V2As2P (C2/m); DFT (PBE); formation energy -0.4 eV/atom
V2LaLiO7 (I-4m2); AM05 (remark: doubtful: it includes the strain energy of another functional's geometry); formation energy -2.8 eV/atom
Fe2ZrC (Fm-3m); DFT (PBEsol); formation energy 0.7 eV/atom
PtCoSi2 (P4mm); DFT (PBE) (remark: doubtful: it includes the strain energy of another functional's geometry); formation energy -0.5 eV/atom
Zn2Sc (I41/amd); PET-OMat-S (machine-learned potential); formation energy -0.3 eV/atom
SnZnO3 (R3m); SCAN (remark: doubtful: it includes the strain energy of another functional's geometry); formation energy -1.6 eV/atom
TaSi2C3 (Cm); rSCAN (remark: doubtful: it includes the strain energy of another functional's geometry); formation energy 0.6 eV/atom
Au4Ru (R-3m); DFT (PBE); formation energy 0.2 eV/atom
NbAlSr2O6 (P4/mmm); DFT (PBE); formation energy -3.0 eV/atom
MoNbTe4 (P21/m); SevenNet-l3i5 (machine-learned potential) (remark: doubtful: it includes the strain energy of another functional's geometry); formation energy -0.4 eV/atom
CrNbC2 (P-6m2); DFT (PBE); formation energy 0.0 eV/atom
InSc4Y2N7 (R3m); LAK (remark: doubtful: it includes the strain energy of another functional's geometry); formation energy -1.7 eV/atom
GaB3N2Sb2 (P3m1); DFT (PBE) (remark: doubtful: it includes the strain energy of another functional's geometry); formation energy 0.5 eV/atom
BiFe4P (P4mm); DFT (PBE); formation energy 0.1 eV/atom
MgCd3O4 (Pm); DFT (PBEsol); formation energy -1.4 eV/atom
CrTiN2 (Imma); DFT-LDA (remark: doubtful: it includes the strain energy of another functional's geometry); formation energy -1.4 eV/atom